We ran r2SCAN+U on Pb₂TiVO₆ in I4mm, no. 107 and found that its sizes of spin moments (with spin-orbit coupling, V) is 0.71 μB.